Simulation summary

formula; space group; case; theory; remark; energy of formation [eV]
Y3Ru3Zn8; C2/m; neutral Y vacancy (12-fold site), 28-atom cell, from the pure elements; SG4; doubtful: it includes the strain energy of another functional's geometry; 3.42
Sn3HfS7Se; Cm, no. 8; neutral antisite Se on the Sn sublattice (Se_Sn) (next to 5 S and 1 Se), 24-atom cell, from the pure elements; r2SCAN+D3(BJ); -; 2.53
InTa4C2As; P-6m2, no. 187; neutral antisite In on the As sublattice (In_As), 32-atom cell, from the pure elements; HSE; doubtful: it includes the strain energy of another functional's geometry; 2.17
InLa4Cl5; P-1, no. 2; neutral missing La atom (v_La) (next to 4 Cl and 2 In), 30-atom cell, from the pure elements; SG4; doubtful: it includes the strain energy of another functional's geometry; 1.26
SnHf3Se8; P2/m, no. 10; neutral H in an interstitial position (H_i), 24-atom cell, from the pure elements; r2SCAN+D3(BJ); -; 0.47
Zn2Ga; I4/mmm; neutral Zn-on-Ga antisite, 27-atom cell, Ga-rich; GGA-PBEsol; -; -0.19
CoRuLaB2; I-4m2, no. 119; neutral La self-interstitial (La_i), 25-atom cell, from the pure elements; PET-OMat-S (machine-learned potential); -; 4.13
Ge6SSe4Te; P3m1, no. 156; neutral antisite S on the Se sublattice (S_Se) (site 1 of 4), 36-atom cell, from the pure elements; GGA-PBEsol; -; -0.03
HfSc6MgO12; C2, no. 5; neutral antisite Hf on the Sc sublattice (Hf_Sc) (site 2 of 4), 40-atom cell, from the pure elements; LDA; doubtful: it includes the strain energy of another functional's geometry; 1.35
InGaAl2Sb4; P-42m; neutral Sb interstitial, 32-atom cell, from the pure elements; HSE; doubtful: it includes the strain energy of another functional's geometry; 0.96
Ni4PdLa; Cmmm, no. 65; neutral missing Ni atom (v_Ni) (8-fold site), 36-atom cell, from the pure elements; GGA-PBEsol; doubtful: a label or description may not fit the structure that was computed; 1.68
NaMnCl3; R-3; neutral Cl interstitial, 30-atom cell, from the pure elements; r2SCAN+rVV10; -; 0.68
IrRu5; P-62m, no. 189; neutral missing Ru atom (v_Ru) (next to 2 Ir and 10 Ru), 36-atom cell, Ir-rich; SCAN+rVV10; doubtful: it includes the strain energy of another functional's geometry; 2.83
CoAgCu3; I4mm; neutral Cu vacancy (next to 4 Ag, 4 Co and 4 Cu), 25-atom cell, from the pure elements; GGA-PBEsol; -; 1.29
GaCr8Ta3; P3m1, no. 156; neutral missing Cr atom (v_Cr) (site 1 of 4), 36-atom cell, from the pure elements; MACE-MPA-0 (machine-learned potential); -; 2.83
Y2PdGa7; P4mm; neutral H interstitial, 30-atom cell, from the pure elements; GGA-PBEsol; -; 0.61